r2SCAN + SOC predicts that electrons as charge carriers in CuAlTeS [#24] has a highest power factor over relaxation time (300 K) of 2.0 ×10¹⁰ W/(m K² s), a highest power factor over relaxation time (600 K) of 5.5 ×10¹⁰ W/(m K² s) and a highest power factor over relaxation time (900 K) of 15 ×10¹⁰ W/(m K² s).

r2SCAN predicts that CeCdAsO [#129] has an energy above hull of 0.0 meV/atom, a cohesive energy of 4.64 eV/atom and a density of 7.02 g/cm³.